First-principles data

At the PBEsol level, cadmium at the palladium position (Cd_Pd) (site 2 of 4) in tetragonal Sn₂NiPd₉ in P4/mmm (5.56% Cd-doped) (remark: doubtful) shows a net spin magnetic moment per cell of 2.629 μB.